Calculated properties

Crystal; Space group; Case; Theory; Remark; Equilibrium activation energy of diffusion by W vacancies, from its most stable site (W-rich) [eV]; Equilibrium activation energy of diffusion by W vacancies, from its most stable site (C-rich) [eV]
trigonal W2C (ditungsten carbide); P-31m, No. 162; Ga solute, chemical-potential range limited by precipitation of the pure elements or by vacancies forming spontaneously, without other compounds as competing phases; optB86b-vdW on r2SCAN geometries; the same calculation in r2SCAN missed its lab check; 4.07; 3.99